Within PBE+D3(BJ), Al4TeSeS2 [R3m] is found to have a density of 3.241 g/cm³, a mean distance to the nearest neighbour of 2.438 Å, a lattice constant a of 3.724 Å, a lattice constant c of 48.45 Å and a mean distance from the Al site to its 4 nearest neighbours of 2.472 Å.
Within r²SCAN, O6Pb2SnTi [Pmm2] is found to have a density of 8.571 g/cm³, a mean distance to the nearest neighbour of 2.063 Å, a lattice constant a of 4.020 Å, a lattice constant b of 5.671 Å, a lattice constant c of 5.753 Å and a mean distance from the Ti site to its 6 nearest neighbours of 1.992 Å.
As2Te [P4/nmm] was studied in PBE+D3(BJ), where its density equals 6.282 g/cm³, its mean distance to the nearest neighbour equals 2.611 Å, its lattice constant a equals 3.904 Å, its lattice constant c equals 9.624 Å and its mean distance from the As site to its 4 nearest neighbours equals 2.729 Å.
AuBr2Cu [P3m1] was studied in PBE, where its density equals 6.512 g/cm³, its mean distance to the nearest neighbour equals 2.483 Å, its lattice constant a equals 4.114 Å, its lattice constant c equals 7.312 Å and its mean distance from the Br site to its first shell of neighbours equals 2.516 Å.